Computed values

rev-vdW-DF2 gives N atom adsorbed on Ru(0001) at a NH precoverage of 9.8 nm⁻² (1.02 nm² cell) a net adsorbate charge (Bader partitioning of the electron density) of -0.82 e, an adsorption-induced work function change of 0.14 eV and a harmonic ν_max of the adsorbate of 567 cm-1.